First-principles data

1. α-Na$_{3}$SbS$_{4}$, ion: Na, by: vacancy, directions: 1: r2SCAN (on a learned potential's structures, which DFT didn't relax again where its forces were small, with any size correction from that potential's own relaxations) Na migration energy E$_{m}$ (vacancy mechanism) 0.01 eV